When B$_{\mathrm{i}}^{0}$ in TaMo$_2$RuGe$_8$ (space group No. 6) (cell size N$_{atoms}$ = 24) is calculated with HISS, the density of states N(E) averaged over approximately E$_F$ ± 0.4 eV is 0.191 states/eV per atom.

We ran GGA-PBEsol on Ag$_3$In (space group No. 69) (remark: doubtful) and found that its density of states N(E) averaged over approximately E$_F$ ± 0.4 eV is 0.320 states/eV per atom.

We ran BEEF-vdW on Ba$_2$Pt$_3$ZnSi$_4$ (space group No. 21) and found that its density of states N(E) averaged over approximately E$_F$ ± 0.4 eV is 0.476 states/eV per atom.

We ran GGA-PBEsol on HfAs (space group No. 160) and found that its density of states N(E) averaged over approximately E$_F$ ± 0.4 eV is 0.281 states/eV per atom.

We ran r2SCAN+SOC on BaCa$_3$Pd$_8$ (space group No. 156) and found that its density of states N(E) averaged over approximately E$_F$ ± 0.4 eV is 0.355 states/eV per atom.

When Mg$_{\mathrm{Ga}}^{0}$ in SrMgGaGe$_2$ (space group No. 119) (cell size N$_{atoms}$ = 25) is calculated with GGA-PBEsol, the density of states N(E) averaged over approximately E$_F$ ± 0.4 eV is 0.360 states/eV per atom.

When Ge$_{\mathrm{Bi}}$ (8-fold site) in RuBi$_2$O$_6$ (space group No. 12) (1-in-8 replacement) is calculated with r2SCAN meta-GGA, the density of states N(E) averaged over approximately E$_F$ ± 0.4 eV is 0.306 states/eV per atom.

When a neutral W interstitial in Ba2WInO6 (space group Fm-3m) (30-atom cell) is calculated with r2SCAN meta-GGA, the density of states N(E) averaged over approximately E$_F$ ± 0.4 eV is 0.360 states/eV per atom.

When Fe$_4$NiInGa (space group No. 8) is calculated with SOGGA11, the density of states N(E) averaged over approximately E$_F$ ± 0.4 eV is 0.658 states/eV per atom, the spin polarization P close to the Fermi level is 1.05 % and the largest single-site spin moment (m$_{max}$) is 2.231 μB.

We ran HSE06 hybrid DFT on a neutral Ge vacancy (site 4 of 4) in La2FeGe4 (space group Amm2) (35-atom cell) and found that its density of states N(E) averaged over approximately E$_F$ ± 0.4 eV is 0.317 states/eV per atom, its spin polarization P close to the Fermi level is 0.34 %, its cell spin magnetic moment is 13.76 μB and its largest single-site spin moment (m$_{max}$) is 2.835 μB.

When a neutral Bi-on-Sr antisite (3-fold site) in Sr8PtBi5 (space group I-4) (28-atom cell) is calculated with r2SCAN+D3(BJ), the density of states N(E) averaged over approximately E$_F$ ± 0.4 eV is 0.453 states/eV per atom.

We ran r2SCAN+SOC on Te$_{\mathrm{Sb}}$ (next to 5 In and 1 Sb) in In$_3$AsSb$_2$ (space group No. 12) (1-in-8 replacement) and found that its density of states N(E) averaged over approximately E$_F$ ± 0.4 eV is 0.361 states/eV per atom.